Simulation summary

| compound | symmetry | system | method | remark | result |
|---|---|---|---|---|---|
| cyclo[CH(SiI3)CHCHCHCH]* decomposition to (Cp)* and SiI3* over Si-terminated TiSi(210) (indexed with b < c < a) | - | - | harmonic transition-state theory on r²SCAN+rVV10//rev-vdW-DF2 | the same calculation in rev-vdW-DF2 missed its lab check on barriers; close to its periodic image, so may depend on the cell's size | log10 kf(200 °C) in s⁻¹ 5.4; log10 kf(300 °C) in s⁻¹ 6.6; log10 kf(400 °C) in s⁻¹ 7.4; log₁₀ of the surface reaction probability per collision from the gas phase at 300 °C 0.0 |
| glassy HfSiO4 | - | reaction Hf-O + H2O → Hf-OH + H-O of one molecule with one Hf-O bond, reaction at Hf in 6-fold O coordination, cleaving a representative 1.98 Å bond to O that links 1 Si and 1 Hf at an angle of 134° | transition-state theory on r²SCAN+rVV10 | not checked against measurements; a learned potential made the glass; other bonds change too; includes the molecule's move from another atom, where it may react more easily; the attacked bond doesn't fully break; no tunnelling or back reaction | common logarithm of the preexponential factor A in s⁻¹ (T = 25 °C, zero-point contribution included) 13.0; common logarithm of the preexponential factor A in s⁻¹ (T = 400 °C, zero-point contribution included) 12.9; common logarithm of the preexponential factor A in s⁻¹ (T = 900 °C, zero-point contribution included) 12.9 |
| beta-Ga2O3 | C2/m | vacancy of O, charge +2, on the Ga site with 4 O at 1.84 to 1.87 Å and the O site with 4 Ga at 1.87 to 2.08 Å, atom: O with 4 Ga at 1.89 to 2.06 Å, 2.1 Å from the defect | r²SCAN ΔSCF | such values missed their lab check | O 1s BE shift referenced to the same crystallographic site in the pristine host 1.15 eV; ΔEB(O 1s) relative to the perfect-crystal O site average 0.92 eV; O 1s BE shift due to initial-state effects, relative to the same lattice site in the pristine bulk 1.31 eV; core-hole screening component of the oxygen 1s XPS chemical shift vs. the same crystallographic site in the defect-free crystal -0.16 eV |
| one Pb atom on free-standing monolayer h-BN with a single N vacancy | - | - | r²SCAN+rVV10 | not checked against measurements | permeation barrier through the sheet from the upper side, relative to the adsorption site where the atom lands 6.52 eV; through-sheet diffusion barrier from below, starting at the landing site 6.52 eV |
| otherwise hydrogen-terminated Si(110) surface | - | reaction SnH3* → SnH* + H2(g) (elimination from an adsorbed fragment; the group's H leaves with one of its own H atoms) at two bonded surface atoms (Ge-SnH3 and Ge-H), A = 1.25 nm² per surface cell | ωB97M-V//r²SCAN+rVV10 | not checked against measurements; a higher saddle may lie on the way; the surface rearranged as it relaxed | reaction barrier 1.59 eV; activation energy of the reverse reaction starting from the adsorbed products 0.94 eV |
| an O vacancy near the interface of amorphous Al2O3 on bixbyite In2O3(001) | - | 2.4 Å into the bixbyite In2O3 from interface 1, total charge 0, reaction: the O vacancy + H2 → 2 H on its cations | r2SCAN | one path at one site in one model; the products have a lower arrangement; not checked against measurements | ETS − EFS 1.31 eV; reaction energy -0.91 eV |
| a single Pd adatom on bare monoclinic HfO2(-111) | - | unreacted with the surface | r²SCAN+rVV10 | this method missed its lab check | binding energy relative to the free atom (positive = bound) 2.38 eV |
| a-Ta2O5 (4.7 OH/nm²) | - | reaction Ru(EtCp)(NC4H4) → RuC11H13N(H)* (in which the surface's O-H bond parts, with what it took from the surface in brackets; Ru(EtCp)(NC4H4) = (ethylcyclopentadienyl)(pyrrolyl)ruthenium), A = 1.27 nm² per cell | rev-vdW-DF2//r²SCAN+rVV10 | not checked against measurements; one patch of a glass that a learned potential made; the path is probably at a poor site; the slab has a lower form | ΔE, separated reactants → adsorbed products -1.61 eV |
| wurtzite BeO | P63mc | interstitial B, in the growth that favours it most, with chemical potentials relative to the elements of 0 eV for B | r²SCAN with HSE06 band edges | a lower state may be missing; the guest may have taken a host atom's site; an unsure finite-size correction; not checked against measurements | E_f(q = +3, EF = E_VBM) -5.84 eV |
| gas-phase reaction C2H6 → 2 CH3 | - | - | RPBE//PBE0-D3(BJ) | - | ΔH_rxn at 298 K 347.4 kJ mol⁻¹ |
| clean Ru(0001) | - | reaction C5H5* → C5H4* + H* (ligand's decomposition on a metal; following CpH → C5H5* + H), A = 1.01 nm² per surface cell | r²SCAN+rVV10 | - | TS bond length of the C–H bond that is cleaved 1.66 angstrom; lower bound on ν‡ (imaginary mode, absolute value) 889 1/cm |
| the gas-phase reaction HfCl3(NHEt) → HfHCl3 + HN=CHMe | - | - | CCSD(T)//PBE0-D3(BJ) | not checked against measurements | heat of reaction at 298 K (ΔH, negative if exothermic) 222.8 kJ mol⁻¹ |
| MoBr2 adsorbed on Mo(321) | - | - | rev-vdW-DF2 | some starts fell apart, so it may be short-lived | shortest adsorbate-surface Mo-Mo bond length 2.40 angstrom; minimum bond length from adsorbed-species bromine to surface molybdenum 2.66 angstrom; longest Mo-Br bond length in the adsorbate 2.76 angstrom |
| interstitial C at the (110) twin boundary in MnP-type NiSi | - | one solute atom per 0.68 nm² | r2SCAN | not checked against measurements | minimum segregation energy over all sites, referenced to an interstitial site in bulk NiSi (negative = attractive) -0.75 eV |
| hydroxylated α-cristobalite SiO2(101) with 4.9 single silanols per nm² | - | etch step (*NH)(*O)2SiF + H(g) → (*O)2SiHF + *NH• (H• breaking the Si-N back bond, from the Si side; NH in place of one of the site's O neighbours), surface area of 1.63 nm² per cell | ωB97M-V//r²SCAN+rVV10 | r2SCAN+rVV10 missed its lab check on barriers; semilocal DFT tends to lower or remove radicals' barriers; the saddle may be that of another motion | Ea from the adsorbed state 1.66 eV; relative energy of the transition state, with the separated reactants as zero 1.68 eV; highest overall barrier between any state and a later state on the energy profile 1.68 eV |
| the gas-phase dissociation Zr(OMe)2 → Zr(OMe) + OCH3 | - | - | ωB97M-V//ωB97X-D3(BJ) | not checked against measurements; a ground state's spin is unsure; spin-contaminated | BDE at 0 K 4.85 eV |
| the gas-phase dissociation Me2S → SMe + CH3 | - | parent molecule: dimethyl sulfide | ωB97M-V//ωB97X-D3(BJ) | not checked against measurements | BDE at 0 K 3.11 eV |
| sapphire (alumina) | - | pair made of Al-site Ga and an O interstitial, C1 geometry, q = 0 | HSE06 at r²SCAN's lattice | - | d(O–O) at the defect 1.427 angstrom |
| solid Nb(C5H4tBu)2Cl2 | - | molecular crystal structure, sp. gr. P212121, primitive cell containing 4 f.u. | PBE0-D4//rev-vdW-DF2 | the same calculation in rev-vdW-DF2 missed its lab check on differences between like compounds | static sublimation energy without vibrational contributions 138.0 kJ mol⁻¹; latent heat of sublimation at 298 K, estimated by subtracting 2RT from the static energy 133.0 kJ mol⁻¹; DFT-D4 dispersion term in the electronic sublimation energy 120.0 kJ mol⁻¹ |
| AlN (wurtzite), Mg content 8.33% and Zr content 8.33% of cation sites | - | film orientation (0001), -3% biaxial strain, Al40Mg4Zr4N48 simulation cell, one quasi-random structure | r²SCAN+rVV10 | - | mean in-plane Born effective charge of Al (plane normal to c) 2.55 e; average cc component of the Born effective charge tensor of Al 2.70 e; mean in-plane Born effective charge of Mg (plane normal to c) 1.84 e; average cc component of the Born effective charge tensor of Mg 2.04 e; mean in-plane Born effective charge of Zr (plane normal to c) 3.89 e; average cc component of the Born effective charge tensor of Zr 4.12 e |
| amorphous ternary oxide containing indium and zinc in a mole ratio of 5 to 1 | - | O atom (bonded to 3 In at 2.02 to 2.13 Å), quenched structure 2, no defects | r2SCAN | such values missed their lab check; a learned potential made the glass | ¹⁷O quadrupole coupling C_Q (eQV_zz/h) 4.36 MHz; EFG tensor asymmetry 0.46 |
| aqueous [Sn(HPO4)(OH)2]²⁻ | - | trigonal pyramidal, singlet, ligand bound by 1 phosphoryl O, protonated at phosphoryl O; ligand, in any protonation state: phosphate | ωB97M-V/SMD//B3LYP-D4 with no outer waters | - | HOMO eigenvalue -8.666 eV; E_LUMO (possibly a diffuse state) 1.046 eV; continuum solvation free energy ΔG_solv -879.9 kJ mol⁻¹; total dipole moment (COM origin) 18.09 D |
| t-phase Hf0.5Zr0.5O2 (P42/nmc) with 3.12% Ba (cation-site basis) and 1.56% compensating O vacancies (O-site basis) | - | epitaxially strained to the (111) plane of the polar phase at -2% biaxial strain, in its own lowest-energy orientation, single Zr16Hf15BaO63 SQS | LDA | not checked against measurements; the tetragonal cell is distorted, and is tetragonal only on average | pseudocubic short-axis length 5.050 angstrom; intermediate pseudocubic lattice constant 5.069 angstrom; longest pseudocubic lattice constant 5.092 angstrom |
| clean Ge(001)-2×1 terminated by a monolayer of Bi | - | reaction 2 Bi (top layer) → Bi2(g) + a dimer vacancy (desorption of a group V dimer) at the two atoms of one dimer (bare Bi and bare Bi), A = 2.56 nm² per surface cell | RPBE//r²SCAN+rVV10 | not checked against measurements; for the first to leave a perfect terrace; its electronic state is in doubt; no saddle was found | reaction barrier 2.24 eV |